compound, symmetry, system, method, remark, hole conductivity effective mass (directional harmonic mean) [mₑ]
C12H4N2Te2, #2, -, SG4, doubtful, 3.159
N2O, #62, +2.25% shear strain between [001] and [100], rev-vdW-DF2, doubtful, 7.544
C16H10CdN4S4, #5, -, r2SCAN+D3(BJ), doubtful, 3.938
BaTeWO6, #143, -, MS2, doubtful, 6.155